Calculations on an isolated Ti atom on a MoS₂ monolayer under 1.5% in-plane biaxial tensile strain with r²SCAN+rVV10 (remark: this method missed its lab check on barriers; the adatom is metastable, as it's lower once it enters or rearranges the surface; it may sink or react before it hops; may depend on the cell and k-mesh; functionals disagree on its spin) yield an E_a for hopping along the fast-diffusion direction of 0.495 eV.
With r²SCAN+rVV10, we obtain for a single Co adatom on the Ru(0001) surface alloy with 25 at.% Cu in the outermost layer (remark: not checked against measurements; the slab's magnetism may be an artefact; the added element's arrangement is assumed) an E_a for hopping along the fast-diffusion direction of 0.412 eV.
Calculations on a Fe adatom on Re(0001) with r²SCAN+rVV10 (remark: this method missed its lab check on barriers) yield an E_a for hopping along the fast-diffusion direction of 0.203 eV.
With r²SCAN+rVV10, we obtain for a Zn adatom on Mg(0001) (remark: this method missed its lab check on barriers) an E_a for hopping along the fast-diffusion direction of 0.047 eV and an energy barrier for the exchange mechanism with a surface atom of 0.561 eV.